Computed values

Task: estimate the rev-vdW-DF2 result for the reaction SiH2Cl2* → SiHCl2* + H* on Rh(111) (remark: this method missed its lab check; it probably has a faster way to split; no saddle was found on the path; a reactant or product has no intact minimum).
Answer: E_max(proposed path) − E(gas-phase reactant) -0.32 eV

Task: estimate the optB88-vdW//rev-vdW-DF2 result for the reaction O2* → 2 O* on Ru(0001) precovered with 2.9 tmm per nm² (1.02 nm² cell, tmm: trimethylenemethane) (remark: the same calculation in rev-vdW-DF2 missed its lab check on clean surfaces' barriers; any barrier to entering the layer is left out; no saddle, as the path falls straight to the products; the top lies below the separated reactants or products).
Answer: E_max(proposed path) − E(gas-phase reactant) -2.37 eV

Task: estimate the rev-vdW-DF2 result for the loss of one Br atom from adsorbed SiBr₄ to the Mo(111) surface, leaving SiBr₃* and Br* (remark: this method missed its lab check; it probably has a faster way to split; no saddle, as the path falls straight to the products; a reactant or product has no intact minimum; further bonds break past the saddle).
Answer: E_max(proposed path) − E(gas-phase reactant) -4.06 eV

Task: estimate the optB88-vdW//rev-vdW-DF2 result for the reaction Cu(acac)2* → Cu(acac)* + acac* on Al-terminated θ-CuAl2(001) precovered with 1.6 CH3CH(CH2)CH3 per nm² (1.83 nm² cell, acac: acetylacetonate) (remark: the same calculation in rev-vdW-DF2 missed its lab check on clean surfaces' barriers; the surface itself rearranges; counts from the reactant's rearranged layer; no saddle, as the path falls straight to the products; the top lies below the separated reactants or products).
Answer: E_max(proposed path) − E(gas-phase reactant) -4.80 eV

Q: What does rev-vdW-DF2 give for the splitting of surface-bound SiBr₂ into surface-bound SiBr and one bromine adatom on the silicon/titanium-terminated (131) face of C54 TiSi₂ (a-axis shortest, c-axis longest) (remark: this method missed its lab check; no saddle, as the path falls straight to the products; a reactant or product has no intact minimum)?
A: The E_max(proposed path) − E(gas-phase reactant) is -3.67 eV.